Simulation summary

M05 predicts that Zn2Si2P3As in C2, #5 has a calculated band gap of 2.85 eV.
DFT-HSE06 gives Pb4SSe2Te in F222, #22 (+1.5% biaxial strain in the (110) plane) a calculated smallest direct gap of 0.549 eV, an energy relative to the unstrained cell of 3.854 meV/atom and a mean in-plane stress, positive in tension of 1.346 GPa.